First-principles data

When orthorhombic TiNbRu4RhAl3 [Amm2] is calculated with LDA (VWN), the density of states within about 0.2 eV of the Fermi level is 0.403 states/eV per atom.
We ran RPBE+D3 on cubic SrPbO3 (strontium plumbate) [Pm-3m] and found that its density of states within about 0.2 eV of the Fermi level is 0.114 states/eV per atom.
We ran DFT-PBE on rhombohedral TaTiC2 [R-3m] (+2.4% strain along [1-100], no Poisson relaxation) and found that its density of states within about 0.2 eV of the Fermi level is 0.307 states/eV per atom, its mean Fermi velocity is 6.448 10⁵ m/s, its energy relative to the unstrained cell is 10.07 meV/atom and its uniaxial stress, positive in tension is 12.53 GPa.
We ran DFT-PBEsol on NiAs-type molybdenum mononitride (-4.5% strain along [1-100], no Poisson relaxation) and found that its density of states within about 0.2 eV of the Fermi level is 0.477 states/eV per atom and its mean Fermi velocity is 6.871 10⁵ m/s.
When rhombohedral Hg4Sb [R-3m] (at a pressure of 4.5 GPa) is calculated with PBE+D3(BJ), the density of states within about 0.2 eV of the Fermi level is 0.357 states/eV per atom.
We ran PW91 on tetragonal SnSi2 [I4/mmm] and found that its density of states within about 0.2 eV of the Fermi level is 0.472 states/eV per atom, its mean Fermi velocity is 11.68 10⁵ m/s and its energy relative to the I41/amd structure is 118.7 meV/atom.
We ran AM05 on tetragonal IrCu2 [I4/mmm] ((110) in-plane biaxial strain of -1%) and found that its density of states within about 0.2 eV of the Fermi level is 0.890 states/eV per atom, its mean Fermi velocity is 3.767 10⁵ m/s, its energy relative to the unstrained cell is 2.053 meV/atom and its mean in-plane stress, positive in tension is -2.682 GPa.
When tetragonal BaCuSnO4 [I4mm] is calculated with WC (remark: doubtful), the density of states within about 0.2 eV of the Fermi level is 0.146 states/eV per atom.